First-principles data

Experimentally, BiOF (P4/nmm) has a band gap of 3.4 eV. With HSE06 hybrid DFT, we obtain for zavaritskite (bismuth oxyfluoride) a theoretical band-gap energy of 4.5 eV. Measurements on SiC (phase not stated) find an electronic permittivity of 6.52 (300 K). Calculations on orthorhombic silicon carbide (Pmn21) with r2SCAN meta-GGA yield an ε∞ (r2SCAN) of 6.55.